Simulation summary

Formula	Symmetry	Theory	Result
Y₃O₄I	P4/mmm	HSE06	computed smallest direct band-gap energy E_g,dir 2.96 eV
Ba₁₁SrLu₂₃AgO₄₈	P1	HSE06	computed energy gap including spin-orbit interaction 1.78 eV